Calculated properties

free-standing (111) slab of polar orthorhombic (Pca21) Hf<sub>0.5</sub>Zr<sub>0.5</sub>O<sub>2</sub> with 10 cation layers, P ∥ c, alternating Hf/Zr planes, 4 H<sub>2</sub>O(ads) per face and 1 H⁺ moved (P+ face → P− face) per 45 Å² by r2SCAN+rVV10 (remark: not checked against measurements) -> avg. cation Bader charge, cation layer no. 7 from positive polar face 2.67 e, avg. cation Bader charge, cation layer no. 8 from positive polar face 2.67 e, avg. cation Bader charge, cation layer no. 9 from positive polar face 2.67 e, avg. cation Bader charge, cation layer no. 10 from positive polar face 2.67 e
(0001) slab in vacuum with 10 cation layers cleaved from bulk wurtzite ZnO (space group P6_3mc), 2×2 cell of 36 Å², 1 O²⁻ adsorbed on the positive-polarization face and 1 O²⁻ vacancies on the negative-polarization face by r2SCAN+rVV10 (remark: not checked against measurements; the relaxation didn't fully converge) -> avg. cation Bader charge, cation layer no. 7 from positive polar face 1.27 e, avg. cation Bader charge, cation layer no. 8 from positive polar face 1.27 e, avg. cation Bader charge, cation layer no. 9 from positive polar face 1.27 e, avg. cation Bader charge, cation layer no. 10 from positive polar face 1.21 e